amorphous InGaZnO4 of low density (5.24 g/cm³), O atom (neighbours Ga at 1.86 Å (which has 3 O), Zn at 1.87 Å (4 O), In at 2.06 Å (6 O); 2.84 Å from the defect) at an O vacancy (charge 0; the missing O was bonded to 1 In, 1 Ga and 1 Zn; nearest metals Ga at 1.4 Å, Zn at 1.8 Å, In at 2.2 Å, Zn at 3.0 Å and In at 3.5 Å), 1 eV broadening, energy scale calibrated to ZnO's measured peak | r²SCAN with a full core hole (remark: such values missed their lab check; a learned potential made the glass) | onset of the O K-edge absorption (where the cross-section reaches 0.25 Mb) 531.95 eV | centroid of the O K-edge absorption (over 528 to 548 eV) 538.61 eV | peak energy of the O K-edge absorption (1st of 3 peaks) 534.1 eV | peak energy of the O K-edge absorption (2nd of 3 peaks) 537.8 eV | peak energy of the O K-edge absorption (3rd of 3 peaks) 539.3 eV